Calculated properties

| compound | symmetry | theory | bulk elastic modulus [GPa] |
|---|---|---|---|
| AgO2Sr | #123 | MACE-MPA-0 (machine-learned potential) | 82 |